{"compound": "substrate-free ZrO2 film with a thickness of 6 cation layers, cut parallel to the (001) plane of the polar Pca21 crystal", "system": "polar axis: c, cell: 1x2 (53 Å²), adsorbates per cell: 2 each of OH⁻ (positive face) and H⁺ (negative face), dopants per cell: 2 Dy on Zr sites (middle layers), O vacancies per cell: 1", "method": "one-shot HSE06 on r2SCAN+rVV10 orbitals and geometries", "remark": "not checked against measurements; the doped film is only metastable; includes a rearrangement of a face", "solution energy (taking up bixbyite Dy2O3 and giving off monoclinic ZrO2) [eV per Dy]": -0.153}